Simulation summary

[HSE06@PBE] PtO2 (space group P63mc), -1% uniaxial strain along [1-100]: calculated lowest direct band-gap energy E_dir = 3.455 eV